First-principles data

initially bare monoclinic HfO2(-111), after replacing 3.1 O per nm² by 2 F each, reaction O(surface) + F2(g) → 2 F(surface) + 1/2 O2(g), 1.31 nm² cell; HSE06//r2SCAN+rVV10 (remark: not checked against measurements); mean reaction energy between zero coverage and this coverage: -5.28 eV
aluminum (110) surface, bare before adsorption, with 1.1 × 10¹⁴ Cl atoms/cm² adsorbed, reaction HCl(g) → Cl(surface) + 1/2 H2(g), surface area of 0.90 nm² per cell; RPBE//r2SCAN+rVV10 (remark: r2SCAN+rVV10 missed its lab check); mean reaction energy between zero coverage and this coverage: -1.27 eV
initially bare Cu(110), after adsorbing 5.6 H per nm², reaction H(g) → H(surface), 0.72 nm² cell; rev-vdW-DF2//r2SCAN+rVV10 (remark: r2SCAN+rVV10 missed its lab check); mean reaction energy between zero coverage and this coverage: -2.59 eV